First-principles data

Compound; Case; Functional; Remark; Result
am-InGaZnO4; "O atom (of a hydroxyl; neighbours Zn at 2.04 Å (which has 4 O), In at 2.29 Å (6 O), In at 2.45 Å (6 O); H at 0.986 Å; 0.99 Å from the defect) at interstitial H (charge -1; as a hydroxyl; nearest metals Zn at 2.4 Å, Ga at 2.7 Å, In at 2.8 Å, In at 2.9 Å and Zn at 3.3 Å)"; r2SCAN; "such values missed their lab check; a learned potential made the glass; metals trap two of the electrons, and in HSE06 such forms are almost never as stable as charge +1; includes a lasting rearrangement of the glass; the sign means little, as η is near 1"; "nuclear quadrupole coupling constant C_Q of ¹⁷O 4.57 MHz; electric-field-gradient (EFG) asymmetry η 0.92"
amorphous In-Ga-Zn-O (In:Ga:Zn = 1:1:2); O atom (bonded to 1 In and 3 Zn at 1.92 to 2.19 Å), quenched, defect-free, sample ID 3; LAK on r²SCAN geometries; "such values missed their lab check; a learned potential made the glass"; nuclear quadrupole coupling constant C_Q of ¹⁷O 1.12 MHz
amorphous oxide of In and Zn in the atomic ratio 2:1; "O atom (bonded to 2 In and 2 Zn; 2.80 Å from the defect) at an O vacancy holding one H (charge +1; as H on metal; the missing O was bonded to 2 In and 2 Zn; nearest metals In at 2.1 Å, Zn at 2.2 Å, Zn at 2.6 Å, In at 2.6 Å and Zn at 3.3 Å)"; HSE06 on r²SCAN geometries; "such values missed their lab check; a learned potential made the glass"; nuclear quadrupole coupling constant C_Q of ¹⁷O -2.69 MHz